Simulation summary

Task: estimate the ωB97M-V//r²SCAN+rVV10 result for the reaction Al(HCOO)2* + F* + HCOOH(g) → Al(HCOO)3* + HF(g) at the added Al atom (originally bonded to 5 F) on α-AlF₃(011̄2) with a single AlF₃ ad-unit (1.92 nm² surface cell) (remark: not checked against measurements; a state may be metastable).
Answer: reaction energy of the ligand's uptake 0.29 eV

Q: What does RPBE//r²SCAN+rVV10 give for the reaction Sr(acac)* + F* + Hacac(g) → Sr(acac)2* + HF(g) at a top Sr atom (originally bonded to 7 F) on (111) facet of SrF₂ (1.29 nm² surface cell) (remark: not checked against measurements; crowded by its periodic images)?
A: The reaction energy of the ligand's uptake is 1.41 eV.

Task: estimate the ωB97M-V//r²SCAN+rVV10 result for the reaction Ga(hfac)2* + F* + Hhfac(g) → Ga(hfac)3* + HF(g) at a top Ga atom (originally bonded to 5 F) on five-coordinate site of GaF₃(011̄2) (2.01 nm² surface cell) (remark: not checked against measurements; a state may be metastable; crowded by its periodic images).
Answer: reaction energy of the ligand's uptake 0.69 eV

Q: What does r²SCAN+rVV10 give for the reaction Co(C2H5)* + Cl* + C2H6(g) → Co(C2H5)2* + HCl(g) at a top Co atom (originally bonded to 5 Cl) on (101̄4) facet of CoCl₂ (1.49 nm² surface cell) (remark: not checked against measurements; another spin state is close in energy; its electronic state is in doubt)?
A: The reaction energy of the ligand's uptake is 1.81 eV.

Task: estimate the r²SCAN+rVV10 result for the reaction Hf(NMe2)3* + F* + HNMe2(g) → Hf(NMe2)4* + HF(g) at a top Hf atom (originally bonded to 6 F) on (100) facet of HfF₄ (1.52 nm² surface cell) (remark: not checked against measurements; a state may be metastable).
Answer: reaction energy of the ligand's uptake 0.91 eV

Q: What does ωB97M-V//r²SCAN+rVV10 give for the reaction In(HCOO)2* + F* + HCOOH(g) → In(HCOO)3* + HF(g) at a top In atom (originally bonded to 3 O and 3 F) on fluorinated bixbyite In₂O₃(111) with 3.4 F/nm² (1.78 nm² surface cell) (remark: not checked against measurements; a state may be metastable)?
A: The reaction energy of the ligand's uptake is -0.06 eV.

Q: What does HSE06-D3(BJ)//r²SCAN+rVV10 give for the reaction Sc* + F* + CH4(g) → Sc(CH3)* + HF(g) at a top Sc atom (originally bonded to 6 F) on hexacoordinate site on the (100) face of ScF₃ (1.62 nm² surface cell) (remark: not checked against measurements)?
A: The reaction energy of the ligand's uptake is 2.55 eV.

Q: What does RPBE//r²SCAN+rVV10 give for the reaction Al* + F* + H2O(g) → Al(OH)* + HF(g) at a top Al atom (originally bonded to 3 O and 3 F) on fluorinated α-Al₂O₃ (0001) surface with an F coverage of 15.3 nm⁻² (1.37 nm² surface cell) (remark: not checked against measurements)?
A: The reaction energy of the ligand's uptake is 0.41 eV.

Q: What does HSE06-D3(BJ)//r²SCAN+rVV10 give for the reaction La(OCH3)2* + CH3OH(g) → La(OCH3)3* + H* (on O) at a top La atom (originally bonded to 6 O) on clean (0001)-oriented surface of La₂O₃ in the hexagonal phase (1.20 nm² surface cell) (remark: not checked against measurements)?
A: The reaction energy of the ligand's uptake is -1.62 eV.

Q: What does HSE06-D3(BJ)//r²SCAN+rVV10 give for the reaction Ga* + F* + HCl(g) → GaCl* + HF(g) at a top Ga atom (originally bonded to 3 N and 3 F) on GaN(0001), with three F for every four top Ga atoms (1.40 nm² surface cell) (remark: not checked against measurements; the polar slab has an unscreened field)?
A: The reaction energy of the ligand's uptake is -0.64 eV.

Q: What does RPBE//r²SCAN+rVV10 give for the reaction Zr(NMe2)* + F* + HNMe2(g) → Zr(NMe2)2* + HF(g) at a top Zr atom (originally bonded to already come out onto the surface, 6.4 Å from its site, and has 6 F) on fluorinated monoclinic ZrO2(-111), with 18.0 F per nm² (in a rebuilt form of the surface, 1.33 nm² cell) (remark: not checked against measurements; includes a rearrangement of the surface; the surface has many rebuilt forms, and lower ones may exist; the surface is metastable, as it has a lower form)?
A: The reaction energy of the ligand's uptake is 1.37 eV.

Task: estimate the rev-vdW-DF2//r²SCAN+rVV10 result for the reaction Zr* + F* + Sn(acac)2(g) → Zr(acac)* + SnF(acac)(g) at a top Zr atom (originally bonded to already come out onto the surface, 6.4 Å from its site, and has 6 F) on fluorinated monoclinic ZrO2(-111), with 18.0 F per nm² (in a rebuilt form of the surface, 1.33 nm² cell) (remark: not checked against measurements; includes a rearrangement of the surface; the surface has many rebuilt forms, and lower ones may exist; the surface is metastable, as it has a lower form).
Answer: reaction energy of the ligand's uptake -1.00 eV